First-principles data

Compound	Symmetry	System	Method	a-axis lattice constant [Å]	Unit-cell parameter c [Å]	Average nearest-neighbor distance at the 6-coordinate dopant site [Å]	Change in average atomic volume [%]
Pt2AgSe4	I41/amd	Sb substituting for Pt, 1 in 8	r2SCAN	7.714	10.79	2.825	2.870